a free-standing (010) film of 6 cation layers cut from monoclinic (P21/c) HfO2, with 2 × (O replaced by NH) on each face per 26 Å² cell
functional: HSE06 on r2SCAN+rVV10 geometries
remark: this method missed its lab check; sensitive to the arrangement of H; the k-mesh can miss a band edge
depth of the bulk valence band maximum below the average of the two surface vacuum levels: 6.44 eV

substrate-free Hf₀.₅Zr₀.₅O₂ film 4 cation layers thick, cut parallel to the (001) plane of the monoclinic P21/c crystal, Hf and Zr in alternate planes, with 2 × (O replaced by 2 F) on each face per 27 Å² cell
functional: HSE06 on r2SCAN+rVV10 geometries
remark: not checked against measurements; the k-mesh can miss a band edge
ionisation energy on the higher-vacuum-level side: 10.51 eV
ionization potential (IP) at the face with the lower vacuum level: 10.48 eV
electron affinity of the surface with the higher vacuum level: 4.84 eV
electron affinity relative to the lower of the film's two vacuum levels: 4.81 eV
calculated bandgap (counting any surface states): 5.7 eV

free-standing (001)-cut membrane of rutile-structured SnO₂ (P42/mnm) comprising 8 cationic layers, bare
functional: r2SCAN+rVV10
remark: the same calculation in HSE06 missed its lab check; the k-mesh can miss a band edge
depth of the bulk valence band maximum below the average of the two surface vacuum levels: 6.69 eV

substrate-free ZrO₂ film 6 cation layers thick, cut parallel to the (010) plane of the monoclinic P21/c crystal, with 2 NH3 taken up on each face per 27 Å² cell
functional: r2SCAN+rVV10
remark: not checked against measurements; sensitive to the arrangement of H; the k-mesh can miss a band edge
ionisation energy I (mean of top and bottom faces): 4.59 eV
electron affinity E_vac − EC (avg. of both sides): 0.65 eV
calculated bandgap (counting any surface states): 4.0 eV

substrate-free HfO₂ film 6 cation layers thick, cut parallel to the (1̄11) plane of the monoclinic P21/c crystal, bare, doped with 1 Ca for Hf and 1 O vacancy per 44 Å² cell, dopants in the second cation layer
functional: one-shot HSE06 on r2SCAN+rVV10 orbitals and geometries
remark: not checked against measurements; the k-mesh can miss a band edge
ionisation energy at the face closer to the dopants: 7.18 eV
ionisation energy of the far face: 7.59 eV
electron affinity of the surface near the dopants: 1.94 eV
depth of the conduction band minimum below the vacuum level of the far face: 2.35 eV
calculated bandgap (counting any surface states): 5.2 eV

(110)-cut slab of B1-MgO (Fm-3m) with 12 cationic layers and vacuum on both sides, bare
functional: one-shot HSE06 on r2SCAN+rVV10 orbitals and geometries
remark: this method missed its lab check; the k-mesh can miss a band edge
depth of the bulk valence band maximum below the average of the two surface vacuum levels: 6.62 eV

substrate-free HfO₂ film 6 cation layers thick, cut parallel to the (1̄11) plane of the monoclinic P21/c crystal, bare, doped with 2 Al for Hf and 1 O vacancy per 44 Å² cell, dopants in the outermost cation layer
functional: r2SCAN+rVV10
remark: not checked against measurements; the k-mesh can miss a band edge
ionisation energy at the face closer to the dopants: 7.00 eV
ionisation energy of the far face: 6.83 eV
electron affinity of the surface near the dopants: 2.84 eV
depth of the conduction band minimum below the vacuum level of the far face: 2.66 eV
calculated bandgap (counting any surface states): 4.2 eV

unsupported (101̄0) nanosheet of 4 cation layers taken from the wurtzite polymorph of AlN (P6_3mc), bare
functional: one-shot HSE06 on r2SCAN+rVV10 orbitals and geometries
remark: this method missed its lab check; the k-mesh can miss a band edge
depth of the bulk valence band maximum below the average of the two surface vacuum levels: 6.86 eV

unsupported (101̄0) nanosheet of 6 cation layers taken from the wurtzite polymorph of GaN (P6_3mc), 2×1 cell, with 2 HF taken up on each face per 33 Å² cell
functional: one-shot HSE06 on r2SCAN+rVV10 orbitals and geometries
remark: not checked against measurements; sensitive to the arrangement of H; the k-mesh can miss a band edge
ionisation energy I (mean of top and bottom faces): 8.59 eV
electron affinity E_vac − EC (avg. of both sides): 5.08 eV
calculated bandgap (counting any surface states): 3.5 eV

a free-standing (101) film of 6 cation layers cut from tetragonal (P42/nmc) HfO2, indexed on a 3.6 × 3.6 × 5.2 Å cell, bare, doped with 2 Dy for Hf and 1 O vacancy per 45 Å² cell, dopants in the middle layers
functional: one-shot HSE06 on r2SCAN+rVV10 orbitals and geometries
remark: not checked against measurements; the doped film is only metastable; the k-mesh can miss a band edge; 4f levels left out
ionisation energy on the higher-vacuum-level side: 7.90 eV
ionization potential (IP) at the face with the lower vacuum level: 7.50 eV
electron affinity of the surface with the higher vacuum level: 2.35 eV
electron affinity relative to the lower of the film's two vacuum levels: 1.95 eV
calculated bandgap (counting any surface states): 5.5 eV

substrate-free Hf₀.₅Zr₀.₅O₂ film 6 cation layers thick, cut parallel to the (101) plane of the tetragonal P42/nmc crystal, indexed on a 3.6 × 3.6 × 5.2 Å cell, Hf and Zr in alternate planes, bare, doped with 2 La for Hf and 1 O vacancy per 45 Å² cell, dopants in the outermost cation layer
functional: one-shot HSE06 on r2SCAN+rVV10 orbitals and geometries
remark: not checked against measurements; the doped film is only metastable; the k-mesh can miss a band edge
ionisation energy at the face closer to the dopants: 7.43 eV
ionisation energy of the far face: 7.89 eV
electron affinity of the surface near the dopants: 1.87 eV
depth of the conduction band minimum below the vacuum level of the far face: 2.33 eV
calculated bandgap (counting any surface states): 5.6 eV